Computed values

GaIn3N3Sb (Pm, No. 6) was studied in DFT-PBEsol, where its E_form equals 0.15 eV atom⁻¹.